First-principles data

scalar-relativistic ωB97M-V predicts that an isolated neutral F–Cl atom pair (lowest potential curve found, separated-atom asymptote set to zero) (remark: not checked against measurements) has an interaction energy (1.4 Å apart) of -1.587 eV and an interaction energy (1.5 Å apart) of -2.462 eV.